First-principles data

| Formula | Space group | System | Functional | Remark | Result |
|---|---|---|---|---|---|
| hexagonal Pd2Si | P-62m | F_i migration | r2SCAN+rVV10 on rescaled r2SCAN geometries | not checked against measurements | classical migration barrier in the [001] direction (no zero-point correction) 1.38 eV; diffusion barrier along [001] with r2SCAN zero-point correction 1.38 eV |
| hexagonal Ru | P63/mmc | B_i migration | r2SCAN | this method missed its lab check on diffusivities | classical migration barrier in the [001] direction (no zero-point correction) 1.74 eV; energy barrier to diffusion along [001] with zero-point correction 1.72 eV |
| tetragonal Al2Cu | I4/mcm | I_i migration, I kicks out Al and takes its lattice site en route | RPBE on rescaled r2SCAN geometries | not checked against measurements; the small cell strains the interstitial, raising its energy; the small cell strains the saddle, raising its energy; the whole cell distorts at a saddle, so it may depend much on the cell's size | classical migration barrier in the [001] direction (no zero-point correction) 0.65 eV; diffusion barrier along [001] with r2SCAN zero-point correction 0.64 eV |